When CuZn(OH)2F2 (Fdd2) is calculated with r2SCAN+rVV10, the magnetization M is 0.00 μB/atom.
We ran r²SCAN on PdTaSi (Pnma) and found that its magnetization M is 0.00 μB/atom.
When Mg₄GdCa₃ (Im3̄m) is calculated with GGA-PBE, the magnetization M is 1.01 μB/atom.
We ran r²SCAN on NbZr₂CrN₄ (P4/mmm) and found that its magnetization M is 0.40 μB/atom.
We ran r2SCAN+D4 on Al₃O₃N (Imm2) and found that its magnetization M is 0.00 μB/atom.
We ran r²SCAN on Be3ZrN3 (P-6m2) and found that its magnetization M is 0.00 μB/atom.
When MoFeN₂ (Cm) is calculated with r²SCAN, the magnetization M is 0.00 μB/atom.
We ran HSE on CsBaBiPoO6 (F-43m) and found that its magnetization M is 0.00 μB/atom.
When PrMgPb6 (Fm-3m) is calculated with r2SCAN+rVV10 (remark: 4f moments left out), the magnetization M is 0.00 μB/atom.
When MnLiCsO₃ (Pmma) is calculated with r2SCAN+U, the magnetization M is 0.00 μB/atom.
We ran r²SCAN on Fe2Sc2F13 (P-4) and found that its magnetization M is 0.00 μB/atom.
We ran HSE on AlCaSr₂O₄F (Fmmm) and found that its magnetization M is 0.00 μB/atom.
When CaRbSb (P4/nmm) is calculated with GGA-PBE, the magnetization M is 0.00 μB/atom.
When CdRb₂F₄ (I4/mmm) is calculated with r²SCAN, the magnetization M is 0.00 μB/atom.
We ran GGA-PBE on Gd₃CHSe₂ (P6₃/mmc) and found that its magnetization M is 1.00 μB/atom.
We ran r²SCAN on SnRh₂Sm₂ (P4/mbm) (remark: 4f moments left out) and found that its magnetization M is 0.00 μB/atom.
When SnMn₄Cs₂Sb₂ (I4/mmm) is calculated with r2SCAN+rVV10, the magnetization M is 0.00 μB/atom.
We ran r²SCAN on VMn₂PN₄ (P2₁) (remark: the magnetic order is undecided) and found that its magnetization M is 0.00 μB/atom.
When MnTlIO₆ (P312) is calculated with r²SCAN, the magnetization M is 0.00 μB/atom.
When TaAg₃S₄ (Pmn2₁) is calculated with r²SCAN, the magnetization M is 0.00 μB/atom.
We ran HSE on BiCsF₄ (P6₃/mmc) and found that its magnetization M is 0.00 μB/atom.
We ran r²SCAN on GaFe₂MnHf₂ (Cmcm) and found that its magnetization M is 0.00 μB/atom.
We ran r2SCAN+rVV10 on ThAu₂Tl₂Te₄ (I4̄2d) and found that its magnetization M is 0.00 μB/atom.
When V₂CrO₆ (P4₂/mnm) is calculated with r2SCAN+U, the magnetization M is 0.44 μB/atom.
We ran r²SCAN on CuSr₅F₁₂ (Cmm2) and found that its magnetization M is 0.00 μB/atom.
We ran r2SCAN+rVV10 on IrLiF₄ (P2₁/c) and found that its magnetization M is 0.00 μB/atom.
We ran GGA-PBEsol on NiMg₂Si (P6₃/mmc) and found that its magnetization M is 0.00 μB/atom.
When Mn₃Co₂NaO₈ (C2/m) is calculated with r²SCAN, the magnetization M is 0.29 μB/atom.
We ran r²SCAN on CsCoO2 (Cc) and found that its magnetization M is 0.00 μB/atom.
When CrBe₂ZnN₄ (I4̄) is calculated with r2SCAN+rVV10, the magnetization M is 0.00 μB/atom.
We ran r²SCAN on m-ZrLi₂O₃ and found that its magnetization M is 0.00 μB/atom.
When VNaH₄ (P4mm) is calculated with r²SCAN, the magnetization M is 0.00 μB/atom.